Computed values

According to transition-state theory on optB88-vdW//r2SCAN+rVV10, H2 adsorbed on Si(100)-(2×1), with one H on each dimer atom, carrying the product of Mo(CO)6 → Mo(CO)5* + CO (1.18 nm² cell) (remark: not checked against measurements) has an Arrhenius desorption activation energy of the intact molecule at 250 °C of 0.01 eV, a log10 of the rate constant for non-dissociative desorption in s⁻¹ at 150 °C of 11.9, a log10 of the rate constant for non-dissociative desorption in s⁻¹ at 250 °C of 12.0, a log10 of the rate constant for non-dissociative desorption in s⁻¹ at 350 °C of 12.0 and a log10 of the rate constant for non-dissociative desorption in s⁻¹ at 450 °C of 12.0.
According to rev-vdW-DF2, the reaction Ru(dmbd)* + O* → Ru* + CH3C(CH2)C(CH3)CH2O* on Ru(10-15) (dmbd: 2,3-dimethylbutadiene) (remark: this method missed its lab check; the saddle is only one stage's, and another may be higher; DFT didn't follow the whole path) has an activation barrier with respect to the separately adsorbed reactants of 2.30 eV.
According to transition-state theory on r2SCAN+rVV10, bis(cyclopentadienyl)dimethylhafnium adsorbed on a-TiO2 with a surface OH coverage of 4.1 per nm² (surface cell area 1.46 nm², p = 10 Pa) (remark: not checked against measurements; one patch of a glass that a learned potential made) has a log10(θ) at adsorption-desorption equilibrium for the intact molecule, 250 °C, reactions ignored of -4.6.
According to r2SCAN, the P-vacancy pair (P_C–V_Si) in 4H-SiC (on the hexagonal site of Si and the quasi-cubic site of C, magnetic moment 0 μB at charge -1 and 1 μB at charge -2, metastable configuration at charge -2) (remark: the same atoms are lower as another defect; such values missed their lab check) has a spectral width of the emission at T = 0 K (h⁺ capture, initial q = -2) of 0.33 eV.